DFT results

| compound | case | method | remark | P_min (q = 0), lowest principal value of the elastic dipole tensor P_ij (P > 0 for expansion) [eV] | median of the three elastic dipole tensor eigenvalues for the defect with charge 0 (positive when the crystal tends to expand) [eV] | highest principal component of the elastic dipole tensor, P_max (charge state 0, positive for expansion of the host) [eV] |
|---|---|---|---|---|---|---|
| 3C-SiC | nearest-neighbor P_Si–V_Si pair, in the lowest form on its migration path | r2SCAN meta-GGA | a rival form or path lies close; not checked against measurements | -33.5 | -6.9 | 2.7 |